five-coordinate site of α-AlF3(01-12), reaction AlI3* → Al vacancy + AlI3(g) at a top Al atom (originally bonded to 5 F), 1.92 nm^2 surface supercell
functional: HSE06-D3(BJ)//r2SCAN+rVV10
remark: not checked against measurements; a state may be metastable
desorption energy of the etch product: 2.56 eV

SrF2(111), reaction Sr(Me2amd)2* → Sr vacancy + Sr(Me2amd)2(g) (Me2amd = N,N'-dimethylacetamidinate) at a top Sr atom (originally bonded to 7 F), 1.29 nm² cell
functional: rev-vdW-DF2//r2SCAN+rVV10
remark: not checked against measurements
desorption energy of the etch product: 4.39 eV